DFT results

With HSE06 hybrid DFT, we obtain for YPbAsI$_{2}$ (space group P$\bar{6}$m2) a calculated minimum direct energy gap of 1.318 eV.